DFT results

Crystal, System, Theory, Remark, ¹⁷O quadrupolar coupling constant C_Q [MHz]
amorphous InGaZnO4 of low density (4.75 g/cm³), "O atom (bonded to 1 In, 1 Ga and 1 Zn; 3.38 Å from the defect) at interstitial H (charge +1; as a hydroxyl; nearest metals In at 2.6 Å, In at 2.6 Å, Zn at 3.7 Å, Zn at 3.7 Å and Zn at 3.8 Å)", LAK on r2SCAN geometries, "such values missed their lab check; a learned potential made the glass; the sign means little, as η is near 1", 4.14